Within r2SCAN+rVV10, MgIn4Bi3 in P-1 is found to have an average Bader charge of Mg of 1.47 e, an average Bader charge of In of 0.06 e and an average Bader charge of Bi of -0.57 e.
Ta₃Mo₂Ir in P4/mmm was studied in r2SCAN, where its lightness in the CIE L*a*b* color space equals 83, its CIELAB a* equals -1, its b* coordinate in CIELAB colour space equals 4 and its CIELAB chroma C* equals 4.